Calculated properties

We ran SOGGA11 on the barium cobalt zinc selenide Ba$_{2}$CoZnSe$_{6}$ [#225] and found that its E$_{form}$ is -0.70 eV/atom.